{"formula": "orthorhombic PrSiP3", "sg": "Pna2_1", "xc": "DFT-r2SCAN", "bulk modulus B [GPa]": 67}
{"formula": "orthorhombic AlCo2Y2", "sg": "Immm", "xc": "DFT-r2SCAN", "ε″ (interband, 0.5 eV)": 40, "ε″ (interband, 0.75 eV)": 29, "ε″ (interband, 1 eV)": 31, "ε″ (interband, 1.25 eV)": 31, "ε″ (interband, 1.5 eV)": 25, "ε″ (interband, 2 eV)": 18}
{"formula": "C7H3Cl2NO", "sg": "P-1", "xc": "r²SCAN+rVV10", "nearest-neighbour H–O distance [Å]": 0.99, "nearest-neighbour C–H distance [Å]": 1.08, "nearest-neighbour C–N distance [Å]": 1.16, "nearest-neighbour C–O distance [Å]": 1.32, "smallest carbon–carbon separation d_min [Å]": 1.38, "nearest-neighbour C–Cl distance [Å]": 1.72}
{"formula": "monoclinic GdTlSiSe4", "sg": "P2_1", "xc": "r²SCAN+rVV10 shifted to the HSE06 gap", "long-wavelength limit of the optical refractive index n∞": 2.60, "ε∞": 6.78, "589 nm refractive index": 2.80, "birefringence Δn at long wavelengths": 0.044, "Δn(589 nm)": 0.048, "Vd": 9.8}